Calculated properties

With r2SCAN+rVV10 on rescaled r2SCAN geometries, we obtain for one N atom captured by the C monovacancy in W₂C [P3̄1m] (lowest-energy C site, N with 6 W neighbours, incl. vacancy formation energy, N from NH₃ with H₂ as by-product, μ(C) from elemental C) (remark: not checked against measurements) a solution energy E_sol excluding zero-point energy of 0.75 eV and a zero-point-corrected dissolution energy (zero-point term from r²SCAN) of 0.33 eV.
With ωB97M-V/SMD//B3LYP-D4, we obtain for the aqueous-phase reaction of NH₂O⁻ with the hydrogen-terminated Si10 cage that cleaves the Si(OH)-Si bond at a corner representing the (111) surface (extra explicit waters: 3, etchant: 1 M, mechanism: associative) (remark: this method missed its lab check) a ΔG of the reactant complex vs. separated reactants (25 °C) of -26.8 kJ/mol, a relative Gibbs energy of TS1 (Si-O bond forming and H transfer, 25 °C, separated reactants taken as zero) of 12.0 kJ/mol, a G_rel of the 1st intermediate (adduct, T = 25 °C, referenced to separated reactants) of -13.7 kJ/mol, a Gibbs free energy of the second intermediate (bond cleaved, new group on the central atom) relative to the separated reactants at 25 °C of -10.2 kJ/mol, a G_rel of the 3rd TS (H transfer, T = 25 °C, zero at separated reactants) of 8.7 kJ/mol and a Gibbs free energy of the product complex relative to the separated reactants at 25 °C of -86.2 kJ/mol.
With r2SCAN ΔSCF on r2SCAN+rVV10 geometries, we obtain for a surface Si atom (bonded to 3 Ti, and to O of the adsorbate; 0.1 Å above the adsorbate-free surface's top heavy atom) beside reacted SO2 (split into 2 × O (on Si and Ti) and S (on Si and Ti)) on pristine C54 TiSi₂(001) (adsorption density 0.64 nm⁻²) (remark: its lab check passed, but had no case like this; the thin slab distorts; the surface is metastable, as it has a lower form; other products may be lower) a Si 2p3/2 core-level binding energy relative to E_F (calibrated against one experimental peak) of 100.00 eV, a XPS chemical shift of Si 2p3/2 from the substrate component of 1.03 eV, an initial-state part of BE(Si 2p3/2) − BE(substrate Si 2p3/2) of 0.95 eV and a Si 2p3/2 final-state shift vs. the substrate line of 0.08 eV.
With HSE06+rVV10 on r2SCAN+rVV10 geometries, we obtain for a single Nb atom on free-standing graphene with a divacancy co-doped by N and O alternating over its 4 rim sites (remark: not checked against measurements; a trap on the path costs more to leave; leaving the opening costs more) a barrier to cross the sheet from its landing position of 0.96 eV.
Calculations on the reaction Rh(cyclo[CH2CH2CHCHCH2CHCHCH])(Cp)* → Rh(Cp)* + cyclo[CH2CH2CHCHCH2CHCHCH]* on Rh(211) with harmonic transition-state theory on r2SCAN+rVV10//rev-vdW-DF2 (remark: the same calculation in rev-vdW-DF2 missed its lab check on barriers; an adsorbate's ring lies on the surface, and has nearly left its metal; the slab's lower magnetic state isn't used) yield a log10(k_f/s⁻¹) at 200 °C of 11.2, a log10(k_f/s⁻¹) at 300 °C of 11.6, a log10(k_f/s⁻¹) at 400 °C of 11.9 and a log10 k_b (s⁻¹ per site, unit coverages) at 300 °C of 4.5.
With r2SCAN ΔSCF, we obtain for an O atom (bonded to 3 Al at 1.83 to 1.91 Å; 4.1 Å into the amorphous Al2O3 from the electrode's outer plane) in a stack of amorphous Al2O3 between Pt(111) electrodes (remark: atoms' shifts narrowly missed their lab check; one small model of the interface; the oxide's binding energies are probably too high) a Fermi-level-referenced O 1s binding energy (calibrated with one measured line) of 529.90 eV.
With RPBE//r2SCAN+rVV10, we obtain for the reaction SiCl3* → SiCl2* + Cl* (further dissociation; following Si2Cl6 → SiCl3* + SiCl3*; the grafted Si is bonded to one O of the surface; SiCl3 = trichlorosilyl) on α-Al₂O₃(0001) with no adsorbates (1.37 nm² surface cell) (remark: not checked against measurements) an energy barrier measured from the start of the path of 0.01 eV and an activation energy of the reverse reaction of 0.04 eV.
Calculations on cubic SrTiO₃ (Pm-3m) doped with Ce on 6.25% of the Sr sites (1.0×10²¹ cm⁻³) (neutral dopants in a periodic supercell, undoped r2SCAN lattice parameters, without SOC) with LAK on r2SCAN geometries (remark: not checked against measurements; forms that distort the whole host were lower) yield a cerium character of the conduction band edge of 0.3 % and a CB edge exchange splitting (minority spin minus majority spin) of -0.001 eV.
With DD-r2SCAN + one-dimensional multiphonon theory with HSE06 coupling, we obtain for interstitial O (Oᵢ) in wurtzite ZnO (total spin moment of 1 μB in the +1 charge state and 0 μB in the 0 charge state) (remark: other routes probably dominate; such values missed their lab check badly, and real capture can be far faster) a direct NMP electron capture cross section, 300 K, charge state +1 of 5.8e-19 cm².
Calculations on an O vacancy near the interface of amorphous SiO₂ on single-layer MoS₂ (3.2 Å into the amorphous SiO2 from interface 1, total charge 0, reaction: Si-Si + H2O → Si-OH + H-Si) with HISS + transition-state theory with a kT/h prefactor (remark: one path at one site in one model; an end point may not be fully relaxed; may include a change elsewhere in the stack; not checked against measurements) yield a common logarithm of the zero-point-corrected back-reaction rate in s⁻¹ at 125 °C of -20.7 and a common logarithm of the zero-point-corrected back-reaction rate in s⁻¹ at 400 °C of -6.8.
Calculations on a gain peak (mostly the symmetric C-H stretch of CH3 bonded to Si) in the infrared difference spectrum (after less before, reacting groups only, field normal to the surface, 20 cm-1 line width) of the step Ge-H* + SiMe3(NMe2) → Ge-SiMe3* + HNMe2 on Ge(111) slab with a single H atom adsorbed on every top-layer atom (cell area 1.2 nm²) with r2SCAN+rVV10 (remark: not checked against measurements; the product may have lower forms) yield a per-cell gain in infrared absorption intensity, given as that of one equally tall line of 9.4 km/mol.
Calculations on the band of the torsion of OH bonded to Al (mixed with the torsion of OH2 bonded to Al; one mode per cell) on AlN(0001) surface with 75% of the surface Al sites terminated by OH and 25% by H₂O (cell area 1.0 nm²) with r2SCAN+rVV10 (remark: not checked against measurements; the slab has an unscreened polarization field; noisy force constants) yield an IR intensity per cell with the field normal to the surface of 1.9 km/mol.
With optB86b-vdW, we obtain for a 0°-aligned GaS bilayer with one layer shifting laterally from AbbA BccB to AbbA CaaC registry (+4% equibiaxial strain, bottom-up stacking notation, uppercase anions) (remark: not checked against measurements; this method probably binds layers somewhat too strongly) an interlayer binding energy per unit area of 18.85 meV/Å^2, a potential energy barrier for sliding one layer over the other of 17.42 meV per unit cell and a lateral sliding barrier divided by the in-plane cell area of 1.442 meV/Å^2.
With ωB97M-V/SMD//B3LYP-D4 with 12 explicit outer waters and a learned potential's vibrations, we obtain for the aqueous conversion of [Sr(C3H2O4)(H2O)7] (dodecahedral, singlet, ligand bound by 1 carboxyl O) to [Sr(C3H2O4)(H2O)6] (square antiprismatic, singlet, ligand bound by 2 carboxyl O) (balanced by liquid water; ligand, in any protonation state: malonate) (remark: not checked against measurements; unsure by about 10 kJ/mol) a standard-state Gibbs free energy change (25 °C) of 12.0 kJ/mol.
Calculations on an O atom (bonded to 4 In; 3.06 Å from the defect) at an O vacancy holding one H (charge -1; as H on metal; the missing O was bonded to 4 In; nearest metals In at 1.6 Å, In at 2.0 Å, In at 2.3 Å, In at 2.7 Å and In at 3.8 Å) in amorphous In-Ga-Zn-O (In:Ga:Zn = 4:1:1) with HSE06 on r2SCAN geometries (remark: such values missed their lab check; a learned potential made the glass; it may ionize in a larger cell; metals trap two of the electrons, and in HSE06 such forms are almost never as stable as charge +1) yield a ¹⁷O QCC (C_Q) of 2.06 MHz.
With HISS, we obtain for the O interstitial near the amorphous HfO₂/monolayer WS₂ interface (0.1 Å into the monolayer WS2 from interface 1, bonded to 1 S at charge 0, bonded to 1 H + 1 Hf at charge -2, Fermi level at the VBM of monolayer WS2, against O2 molecules) (remark: one site in one model; not checked against measurements) an E_f (q = 0) of -0.52 eV.
Calculations on the Sc–Mg complex (Sc_{Hf}–Mg_{Hf}) in ordered Hf₀.₅Zr₀.₅O₂ [Pc] (polar orthorhombic phase, Hf and Zr in alternate (001) planes, charge -1, atom: Mg with 7 O at 1.98 to 2.39 Å, part of the defect) with r2SCAN meta-GGA yield a net Bader charge on Mg in the ground state of 1.70 e.
Calculations on a Ce atom occupying a Ga lattice site (Ce_{Ga}) in ordered Ga₀.₁₂₅Al₀.₈₇₅N [Cm] (ordered phase of the alloy) with DD-RSH-CAM (remark: not checked against measurements) yield a no-phonon line energy for hole trapping by the defect in charge state 0 of 3.21 eV, a Franck–Condon shift for hole capture at charge 0 of 0.84 eV, an average phonon energy for hole capture in charge state 0 of 85 meV, a Huang–Rhys factor (lower bound) for hole capture in the 0 charge state of 9.8, a classical energy barrier for hole capture by multiphonon emission at charge 0 of 1.67 eV and an emission maximum assuming radiative hole capture by a center of charge 0 of 2.37 eV.
With BEEF-vdW on rev-vdW-DF2 geometries, we obtain for an ordered monolayer of the carboxylic acid C12H22O2 (R-COOH → RCOO* + ½ H2, R = undec-10-enyl) on clean Ir(111) single-crystal surface (1-molecule cell, 3.93 molecules/nm²) (remark: not checked against measurements; a thicker slab probably binds a little more strongly) a reaction energy per molecule relative to the uncoated surface and gas-phase molecules (negative = favorable) of -1.17 eV.
Calculations on the reaction Ru(EtCp)(dmpd)* → Ru(dmpd)* + (EtCp)* on Ru(0001) precovered with 7.5 CO per nm² (1.59 nm² cell, dmpd: 2,4-dimethylpentadienyl) with rev-vdW-DF2 (remark: a lower path may have been missed; the saddle is mainly another motion than the bond's breaking) yield a d(Ru–C) at the transition state for the bond being cleaved of 2.17 Å, a ν_imag of the transition state (magnitude, slab frozen) of 45 cm⁻¹, a net adsorbate charge at the transition state from Bader analysis of 0.43 e and a ΔZPE‡ (forward) of -0.03 eV.
Calculations on an extra W atom in amorphous HfO2 (charge +5, Fermi level at mid-gap, mean over cells' lowest sites) with DD-PBE0 on r2SCAN geometries (remark: not checked against measurements; a learned potential made the glass) yield an incorporation energy relative to an isolated W atom of -7.13 eV.
Calculations on an extra Ru atom in amorphous TiSi2O6 (Fermi level at mid-gap) with DD-PBE0 on r2SCAN geometries (remark: not checked against measurements; a learned potential made the glass; a higher charge may be more stable) yield an energetically favored charge state of 2 e.
Calculations on an Ir atom occupying a Ga lattice site (Ir_{Ga}) in 3C-GaP (total spin moment of 1 μB in the +1 charge state and 0 μB in the 0 charge state) with DD-r2SCAN (remark: the spin is unsure; a lower electronic state was found; from an extrapolated curve; such barriers missed their lab check, and real ones can be far lower) yield a hole capture barrier E_b (classical, CCD, initial charge state q = 0) of 0.29 eV.
With optB88-vdW//rev-vdW-DF2, we obtain for the reaction HF* → F* + H* on Al-terminated Al3Ta(110) precovered with 17.2 F per nm² (1.4 nm² cell) (remark: the same calculation in rev-vdW-DF2 missed its lab check on clean surfaces' barriers; the surface itself rearranges; the layer rearranges into a lower form than its reference; the layer has a lower arrangement that the search missed; counts from the reactant's rearranged layer; the top may be too high, as its layer is in a higher form than the reactant's; may include a further rebuilding of the surface; the layer is metastable) a forward activation barrier from the adsorbed reactant of 1.32 eV and a reverse reaction barrier with respect to separately adsorbed products of 2.41 eV.